Relaxed structures from a DFT study of these cases:
- the reaction Ga* + THF(g) → Ga(THF)* at a top Ga atom (originally bonded to 5 F) on GaF3(01-12) at its fivefold site
- the reaction Ga(THF)* + 3 F* → Ga vacancy + GaF3(THF)(g) at a top Ga atom (originally bonded to 5 F) on GaF3(01-12) at its fivefold site
- the reaction Ga* + 3 F* → Ga vacancy + GaF3(g) at a top Ga atom (originally bonded to 5 F) on GaF3(01-12) at its fivefold site
- the reaction Ga* + 3 F* + THF(g) → Ga vacancy + GaF3(THF)(g) at a top Ga atom (originally bonded to 5 F) on GaF3(01-12) at its fivefold site
- the vacancy left by removing a top Ga atom (originally bonded to 5 F) and 3 F on GaF3(01-12) at its fivefold site
- the etch reaction GaF3(s) + THF(g) → GaF3(THF)(g) of bulk GaF3 (R-3c)
- a top Ga atom (originally bonded to 5 F) carrying 1 THF on GaF3(01-12) at its fivefold site

They can include metastable forms and reference structures, such as a clean host or a free molecule. Learned potentials proposed many of the starting structures, and made any amorphous part.

A slab (C4F144Ga48H8O), relaxed in r2SCAN+rVV10 with the first 56 atoms held:
205
Lattice="14.2072 0 0 0.9766 14.1736 0 0 0 30" pbc="T T F"
F 6.819 0.623 6
F 13.922 0.623 6
F 3.511 4.167 6.001
F 10.614 4.166 6
F 7.306 7.71 6
F 14.411 7.71 6
F 3.999 11.253 6
F 11.103 11.253 6
F 2.131 0.551 7.268
F 9.235 0.551 7.268
F 4.355 1.89 7.332
F 11.459 1.89 7.331
F 5.927 4.095 7.269
F 13.031 4.095 7.268
F 1.047 5.433 7.332
F 8.151 5.433 7.331
F 2.62 7.638 7.269
F 9.723 7.638 7.268
F 4.843 8.977 7.332
F 11.947 8.977 7.331
F 6.415 11.182 7.269
F 13.519 11.181 7.269
F 1.536 12.52 7.332
F 8.639 12.52 7.331
Ga 0.254 0.226 7.605
Ga 7.357 0.226 7.605
Ga 4.05 3.77 7.606
Ga 11.153 3.77 7.605
Ga 0.742 7.313 7.606
Ga 7.846 7.313 7.605
Ga 4.538 10.857 7.606
Ga 11.642 10.857 7.605
Ga 3.792 0.278 8.02
Ga 10.896 0.278 8.02
Ga 0.484 3.821 8.02
Ga 7.588 3.821 8.02
Ga 4.28 7.365 8.02
Ga 11.384 7.365 8.02
Ga 0.973 10.908 8.02
Ga 8.076 10.908 8.02
F 7.137 2.047 8.249
F 14.241 2.047 8.249
F 2.252 3.317 8.225
F 9.355 3.317 8.225
F 3.829 5.591 8.25
F 10.933 5.591 8.249
F 6.048 6.86 8.226
F 13.151 6.86 8.225
F 7.626 9.134 8.249
F 14.729 9.134 8.25
F 2.74 10.403 8.226
F 9.844 10.403 8.225
F 4.318 12.678 8.249
F 11.421 12.678 8.249
F 6.536 13.947 8.225
F 13.639 13.947 8.225
F 4.575 3.442 9.463
F 11.674 3.444 9.462
F 1.23 7.022 9.514
F 8.376 6.99 9.461
F 5.065 10.534 9.462
F 12.161 10.536 9.466
F 1.753 14.07 9.46
F 8.855 14.078 9.466
F 3.417 0.88 9.71
F 10.518 0.879 9.709
F 7.213 4.425 9.709
F 14.317 4.417 9.709
F 3.918 7.97 9.708
F 11.03 7.973 9.711
F 7.701 11.514 9.708
F 14.8 11.498 9.711
F 6.269 7.979 10.849
F 2.948 11.514 10.841
F 5.768 0.887 10.859
F 12.868 0.886 10.854
F 1.016 2.232 10.861
F 8.116 2.245 10.873
F 2.465 4.416 10.855
F 9.564 4.43 10.854
F 4.836 5.777 10.865
F 11.914 5.787 10.87
F 1.5 9.316 10.938
F 8.608 9.336 10.868
F 10.049 11.523 10.855
F 5.297 12.875 10.87
F 12.396 12.876 10.874
F 13.38 7.981 10.953
Ga 0.466 0.461 11.208
Ga 7.571 0.47 11.217
Ga 4.269 4.012 11.213
Ga 11.371 4.012 11.212
Ga 8.067 7.558 11.21
Ga 4.748 11.096 11.212
Ga 11.853 11.099 11.217
Ga 0.976 7.538 11.33
Ga 4.024 0.472 11.478
Ga 11.127 0.475 11.478
Ga 0.72 4 11.472
Ga 7.822 4.02 11.475
Ga 4.53 7.555 11.47
Ga 11.622 7.563 11.479
Ga 1.203 11.099 11.474
Ga 8.308 11.107 11.476
F 2.215 0.052 11.826
F 9.317 0.058 11.831
F 3.738 2.301 11.84
F 10.832 2.302 11.837
F 6.015 3.595 11.829
F 13.114 3.577 11.816
F 7.533 5.849 11.837
F 2.75 7.087 11.818
F 9.809 7.144 11.822
F 4.228 9.384 11.835
F 11.311 9.395 11.839
F 6.5 10.689 11.824
F 13.597 10.692 11.836
F 0.907 12.933 11.826
F 8.015 12.936 11.841
F 0.423 5.805 11.863
F 0.092 1.097 12.978
F 7.202 1.109 12.988
F 3.893 4.648 12.986
F 10.991 4.641 12.98
F 7.712 8.2 12.981
F 4.384 11.746 12.977
F 11.468 11.744 12.982
F 0.733 8.055 13.135
F 4.566 0.135 13.235
F 11.658 0.135 13.237
F 1.267 3.624 13.225
F 8.36 3.676 13.231
F 5.097 7.21 13.217
F 12.106 7.206 13.234
F 1.774 10.814 13.213
F 8.843 10.767 13.235
F 2.476 1.027 14.437
F 6.272 4.559 14.446
F 13.367 4.552 14.4
F 5.368 9.541 14.419
F 13.847 11.71 14.427
F 9.575 1.026 14.468
F 4.842 2.445 14.483
F 11.956 2.435 14.485
F 1.589 5.904 14.52
F 8.669 5.984 14.464
F 3.027 8.102 14.479
F 10.076 8.128 14.51
F 12.425 9.539 14.486
F 6.755 11.671 14.451
F 2.051 13.072 14.484
F 9.129 13.077 14.479
Ga 0.672 0.686 14.66
Ga 7.771 0.701 14.678
Ga 4.464 4.245 14.672
Ga 11.568 4.236 14.667
Ga 8.276 7.783 14.668
Ga 4.952 11.327 14.664
Ga 12.055 11.337 14.664
Ga 1.255 7.709 14.968
Ga 4.269 0.677 15.09
Ga 11.379 0.674 15.098
Ga 0.949 4.191 15.058
Ga 8.075 4.225 15.084
Ga 4.804 7.789 15.06
Ga 11.88 7.752 15.084
Ga 1.445 11.315 15.061
Ga 8.553 11.312 15.092
F 13.67 7.248 15.287
F 0.907 9.528 15.287
F 13.236 0.232 15.364
F 6.125 0.255 15.377
F 0.518 2.345 15.43
F 7.614 2.376 15.435
F 2.829 3.797 15.41
F 9.923 3.774 15.364
F 4.353 5.925 15.438
F 11.396 5.894 15.446
F 6.645 7.31 15.354
F 8.097 9.459 15.428
F 3.315 10.865 15.363
F 10.409 10.886 15.375
F 4.792 13.001 15.43
F 11.888 13.004 15.443
F 3.903 1.236 16.7
F 11.041 1.235 16.712
F 0.483 4.647 16.686
F 7.72 4.794 16.692
F 11.621 8.293 16.729
F 4.589 8.406 16.685
F 1.108 11.835 16.694
F 8.191 11.872 16.7
O 1.576 7.571 16.884
H 2.475 5.714 17.052
H 14.042 8.658 17.259
C 2.375 6.598 17.667
H 3.341 7.066 17.836
C 0.655 8.234 17.827
H 13.729 6.481 18.257
H 1.225 9.027 18.318
C 14.47 7.111 18.749
C 1.579 6.351 18.948
H 1.408 5.287 19.098
H 14.053 7.483 19.684
H 2.125 6.743 19.806

A slab (C4F144Ga48H8O), relaxed in r2SCAN+rVV10 with the first 56 atoms held:
205
Lattice="14.2072 0 0 0.9766 14.1736 0 0 0 30" pbc="T T F"
F 6.819 0.623 6
F 13.922 0.623 6
F 3.511 4.167 6.001
F 10.614 4.166 6
F 7.306 7.71 6
F 14.411 7.71 6
F 3.999 11.253 6
F 11.103 11.253 6
F 2.131 0.551 7.268
F 9.235 0.551 7.268
F 4.355 1.89 7.332
F 11.459 1.89 7.331
F 5.927 4.095 7.269
F 13.031 4.095 7.268
F 1.047 5.433 7.332
F 8.151 5.433 7.331
F 2.62 7.638 7.269
F 9.723 7.638 7.268
F 4.843 8.977 7.332
F 11.947 8.977 7.331
F 6.415 11.182 7.269
F 13.519 11.181 7.269
F 1.536 12.52 7.332
F 8.639 12.52 7.331
Ga 0.254 0.226 7.605
Ga 7.357 0.226 7.605
Ga 4.05 3.77 7.606
Ga 11.153 3.77 7.605
Ga 0.742 7.313 7.606
Ga 7.846 7.313 7.605
Ga 4.538 10.857 7.606
Ga 11.642 10.857 7.605
Ga 3.792 0.278 8.02
Ga 10.896 0.278 8.02
Ga 0.484 3.821 8.02
Ga 7.588 3.821 8.02
Ga 4.28 7.365 8.02
Ga 11.384 7.365 8.02
Ga 0.973 10.908 8.02
Ga 8.076 10.908 8.02
F 7.137 2.047 8.249
F 14.241 2.047 8.249
F 2.252 3.317 8.225
F 9.355 3.317 8.225
F 3.829 5.591 8.25
F 10.933 5.591 8.249
F 6.048 6.86 8.226
F 13.151 6.86 8.225
F 7.626 9.134 8.249
F 14.729 9.134 8.25
F 2.74 10.403 8.226
F 9.844 10.403 8.225
F 4.318 12.678 8.249
F 11.421 12.678 8.249
F 6.536 13.947 8.225
F 13.639 13.947 8.225
F 4.575 3.441 9.463
F 11.674 3.445 9.462
F 1.23 7.023 9.514
F 8.375 6.989 9.46
F 5.065 10.533 9.462
F 12.162 10.536 9.466
F 1.753 14.071 9.461
F 8.855 14.078 9.466
F 3.417 0.879 9.71
F 10.518 0.879 9.709
F 7.214 4.424 9.709
F 14.319 4.414 9.711
F 3.915 7.971 9.707
F 11.03 7.974 9.71
F 7.701 11.514 9.708
F 14.801 11.498 9.712
F 6.267 7.978 10.845
F 2.949 11.514 10.841
F 5.768 0.886 10.86
F 12.869 0.887 10.855
F 1.018 2.231 10.865
F 8.115 2.244 10.872
F 2.465 4.415 10.856
F 9.565 4.429 10.854
F 4.834 5.777 10.864
F 11.914 5.786 10.868
F 1.5 9.316 10.941
F 8.607 9.336 10.868
F 10.049 11.523 10.855
F 5.297 12.874 10.87
F 12.397 12.877 10.873
F 13.38 7.983 10.95
Ga 0.466 0.462 11.21
Ga 7.571 0.469 11.217
Ga 4.269 4.011 11.212
Ga 11.371 4.012 11.213
Ga 8.065 7.557 11.208
Ga 4.748 11.096 11.212
Ga 11.853 11.099 11.216
Ga 0.974 7.538 11.33
Ga 4.024 0.471 11.478
Ga 11.127 0.475 11.478
Ga 0.721 4 11.477
Ga 7.823 4.019 11.476
Ga 4.527 7.555 11.467
Ga 11.622 7.564 11.478
Ga 1.204 11.1 11.475
Ga 8.308 11.107 11.476
F 2.215 0.05 11.827
F 9.318 0.057 11.83
F 3.739 2.299 11.84
F 10.832 2.302 11.836
F 6.015 3.594 11.827
F 13.115 3.576 11.818
F 7.532 5.848 11.837
F 2.749 7.088 11.818
F 9.807 7.142 11.816
F 4.229 9.385 11.836
F 11.311 9.396 11.838
F 6.5 10.688 11.825
F 13.597 10.694 11.837
F 0.907 12.934 11.828
F 8.015 12.935 11.841
F 0.422 5.804 11.862
F 0.093 1.096 12.981
F 7.201 1.107 12.989
F 3.894 4.645 12.985
F 10.993 4.641 12.981
F 7.703 8.199 12.977
F 4.386 11.745 12.979
F 11.469 11.749 12.979
F 0.73 8.051 13.136
F 4.565 0.128 13.235
F 11.66 0.137 13.238
F 1.267 3.627 13.231
F 8.362 3.672 13.23
F 5.092 7.215 13.215
F 12.112 7.206 13.229
F 1.78 10.824 13.213
F 8.84 10.768 13.236
F 2.476 1.028 14.437
F 6.273 4.548 14.443
F 13.37 4.554 14.409
F 5.365 9.54 14.435
F 13.851 11.718 14.426
F 9.574 1.025 14.462
F 4.844 2.436 14.476
F 11.955 2.439 14.485
F 1.588 5.908 14.519
F 8.667 5.981 14.462
F 3.02 8.097 14.499
F 10.071 8.129 14.465
F 12.429 9.545 14.476
F 6.755 11.668 14.463
F 2.051 13.076 14.509
F 9.128 13.075 14.487
Ga 0.672 0.694 14.666
Ga 7.771 0.699 14.678
Ga 4.465 4.234 14.669
Ga 11.571 4.242 14.67
Ga 8.277 7.781 14.661
Ga 4.951 11.329 14.667
Ga 12.059 11.341 14.66
Ga 1.242 7.705 14.973
Ga 4.269 0.674 15.09
Ga 11.378 0.678 15.097
Ga 0.958 4.199 15.071
Ga 8.076 4.223 15.084
Ga 4.805 7.786 15.057
Ga 11.867 7.764 15.077
Ga 1.444 11.315 15.063
Ga 8.556 11.306 15.095
F 6.645 7.31 15.349
F 13.655 7.261 15.295
F 0.902 9.529 15.267
F 13.235 0.24 15.369
F 6.126 0.251 15.378
F 0.522 2.352 15.438
F 7.616 2.373 15.438
F 2.832 3.795 15.413
F 9.925 3.776 15.365
F 4.36 5.916 15.424
F 11.389 5.903 15.44
F 8.102 9.453 15.427
F 3.314 10.865 15.369
F 10.413 10.886 15.368
F 4.79 13 15.436
F 11.89 13.006 15.442
F 3.906 1.233 16.7
F 11.033 1.235 16.71
F 0.485 4.673 16.691
F 7.717 4.794 16.69
F 11.553 8.319 16.706
F 4.578 8.358 16.698
F 1.095 11.8 16.706
F 8.204 11.852 16.71
O 1.525 7.593 16.903
H 3.266 6.516 17.239
H 14.228 8.971 17.314
C 2.355 6.741 17.774
C 14.722 8.15 17.82
H 1.778 5.838 17.963
H 14.008 7.352 18.027
H 3.483 8.158 18.934
H 1.662 9.589 18.931
C 2.555 7.597 19.013
C 1.337 8.554 19.029
H 2.6 6.969 19.901
H 0.746 8.467 19.94

A slab (C4F144Ga48H8O), relaxed in r2SCAN+rVV10 with the first 56 atoms held:
205
Lattice="14.2072 0 0 0.9766 14.1736 0 0 0 30" pbc="T T F"
F 6.819 0.623 6
F 13.922 0.623 6
F 3.511 4.167 6.001
F 10.614 4.166 6
F 7.306 7.71 6
F 14.411 7.71 6
F 3.999 11.253 6
F 11.103 11.253 6
F 2.131 0.551 7.268
F 9.235 0.551 7.268
F 4.355 1.89 7.332
F 11.459 1.89 7.331
F 5.927 4.095 7.269
F 13.031 4.095 7.268
F 1.047 5.433 7.332
F 8.151 5.433 7.331
F 2.62 7.638 7.269
F 9.723 7.638 7.268
F 4.843 8.977 7.332
F 11.947 8.977 7.331
F 6.415 11.182 7.269
F 13.519 11.181 7.269
F 1.536 12.52 7.332
F 8.639 12.52 7.331
Ga 0.254 0.226 7.605
Ga 7.357 0.226 7.605
Ga 4.05 3.77 7.606
Ga 11.153 3.77 7.605
Ga 0.742 7.313 7.606
Ga 7.846 7.313 7.605
Ga 4.538 10.857 7.606
Ga 11.642 10.857 7.605
Ga 3.792 0.278 8.02
Ga 10.896 0.278 8.02
Ga 0.484 3.821 8.02
Ga 7.588 3.821 8.02
Ga 4.28 7.365 8.02
Ga 11.384 7.365 8.02
Ga 0.973 10.908 8.02
Ga 8.076 10.908 8.02
F 7.137 2.047 8.249
F 14.241 2.047 8.249
F 2.252 3.317 8.225
F 9.355 3.317 8.225
F 3.829 5.591 8.25
F 10.933 5.591 8.249
F 6.048 6.86 8.226
F 13.151 6.86 8.225
F 7.626 9.134 8.249
F 14.729 9.134 8.25
F 2.74 10.403 8.226
F 9.844 10.403 8.225
F 4.318 12.678 8.249
F 11.421 12.678 8.249
F 6.536 13.947 8.225
F 13.639 13.947 8.225
F 4.574 3.444 9.465
F 11.678 3.444 9.462
F 1.223 7.03 9.524
F 8.374 6.986 9.457
F 5.063 10.531 9.461
F 12.163 10.534 9.464
F 1.755 14.072 9.459
F 8.856 14.076 9.465
F 3.42 0.879 9.71
F 10.517 0.882 9.707
F 7.217 4.423 9.71
F 14.324 4.417 9.712
F 3.911 7.965 9.709
F 11.031 7.981 9.707
F 7.698 11.513 9.707
F 14.798 11.499 9.71
F 12.87 0.888 10.848
F 6.26 7.971 10.847
F 2.947 11.513 10.841
F 10.046 11.52 10.848
F 5.77 0.883 10.859
F 1.02 2.238 10.865
F 8.119 2.241 10.871
F 2.469 4.42 10.866
F 9.57 4.428 10.856
F 4.834 5.776 10.872
F 11.916 5.788 10.86
F 1.497 9.317 10.945
F 8.604 9.332 10.861
F 5.296 12.871 10.87
F 12.396 12.876 10.867
F 13.382 7.99 10.964
Ga 0.469 0.466 11.206
Ga 7.573 0.466 11.217
Ga 4.273 4.009 11.219
Ga 11.377 4.012 11.212
Ga 8.061 7.553 11.203
Ga 4.747 11.093 11.21
Ga 11.849 11.099 11.213
Ga 0.972 7.544 11.351
Ga 4.027 0.469 11.478
Ga 11.129 0.475 11.473
Ga 0.724 4.007 11.481
Ga 7.828 4.015 11.476
Ga 4.522 7.553 11.474
Ga 11.619 7.564 11.47
Ga 1.2 11.102 11.471
Ga 8.306 11.103 11.474
F 2.217 0.051 11.823
F 9.321 0.055 11.828
F 3.741 2.297 11.843
F 10.837 2.302 11.834
F 6.021 3.589 11.828
F 13.119 3.585 11.826
F 7.533 5.843 11.838
F 2.745 7.091 11.833
F 9.806 7.136 11.804
F 4.226 9.383 11.836
F 11.308 9.396 11.836
F 6.498 10.684 11.822
F 13.593 10.697 11.835
F 0.907 12.936 11.822
F 8.018 12.931 11.841
F 0.418 5.812 11.873
F 0.095 1.105 12.97
F 7.209 1.101 12.989
F 3.91 4.639 12.994
F 11.011 4.643 12.981
F 7.688 8.194 12.965
F 4.383 11.736 12.978
F 11.459 11.751 12.974
F 4.574 0.124 13.232
F 11.663 0.126 13.23
F 1.264 3.647 13.237
F 8.373 3.668 13.228
F 5.047 7.211 13.235
F 12.122 7.202 13.217
F 0.753 8.066 13.17
F 1.767 10.802 13.21
F 8.843 10.759 13.231
F 2.49 1.022 14.432
F 6.291 4.557 14.444
F 10.063 8.15 14.375
F 6.757 11.647 14.447
F 13.84 11.726 14.407
F 2.062 13.076 14.431
F 9.583 1.013 14.466
F 4.877 2.429 14.482
F 11.964 2.43 14.456
F 13.383 4.551 14.494
F 8.708 5.972 14.456
F 5.344 9.522 14.453
F 12.422 9.551 14.48
F 9.13 13.064 14.488
Ga 0.683 0.687 14.649
F 1.548 5.932 14.576
Ga 8.285 7.768 14.64
F 3.009 8.118 14.642
Ga 7.778 0.691 14.678
Ga 4.488 4.229 14.68
Ga 11.579 4.231 14.67
Ga 4.953 11.314 14.663
Ga 12.048 11.347 14.654
Ga 1.209 7.734 15.035
Ga 11.826 7.77 15.045
Ga 1.433 11.343 15.036
Ga 4.281 0.668 15.087
Ga 11.393 0.675 15.088
Ga 0.994 4.184 15.094
Ga 8.094 4.218 15.082
Ga 4.819 7.742 15.097
Ga 8.552 11.291 15.091
F 13.246 0.22 15.345
F 6.666 7.25 15.304
F 13.617 7.295 15.3
F 0.876 9.571 15.33
F 6.136 0.239 15.379
F 0.523 2.333 15.425
F 7.626 2.368 15.433
F 2.855 3.754 15.381
F 9.939 3.756 15.366
F 11.378 5.903 15.419
F 8.106 9.431 15.422
F 3.303 10.875 15.364
F 10.409 10.885 15.371
F 4.802 12.988 15.427
F 11.891 13.006 15.447
F 4.343 5.895 15.463
F 3.915 1.215 16.699
F 11.067 1.244 16.701
F 7.746 4.789 16.689
F 4.762 8.319 16.745
F 11.424 8.294 16.666
F 8.19 11.833 16.705
F 1.13 11.921 16.661
F 0.621 4.574 16.757
O 1.48 7.574 16.98
H 2.657 9.293 17.032
H 13.945 6.493 17.382
C 2.19 8.629 17.746
C 14.65 7.1 17.928
H 13.364 8.806 17.864
H 2.968 8.108 18.298
H 0.927 10.297 18.329
C 14.112 8.373 18.528
H 0.976 6.475 18.647
C 1.143 9.279 18.648
H 13.631 8.183 19.487
H 1.516 9.314 19.671
